Computed values

Task: estimate the WC result for Li2Br3 (R-3c) (on the lattice of Li2I3).
Answer: calculated bandgap energy 0.00 eV